Calculated properties

Al₄Mn [Im3̄m, No. 229] | LDA | net magnetic moment μ 0.00 μB per atom
Sn₂InCuO₆ [Pmm2, No. 25], +2.4% uniaxial strain along [001] | PBEsol | net magnetic moment μ 0.03 μB per atom